DFT results

1. anti-K2NiF4-type Sr4P2O, (101)-oriented surface, top layer Sr, then P, from the bulk band edges: r2SCAN+rVV10 electron affinity 1.13 eV
2. Ag2CdSiSe3S (Cm), interstitial H: HSE (-/+) defect level above the top of the valence band 1.19 eV, (-/+) defect level below the bottom of the conduction band 0.32 eV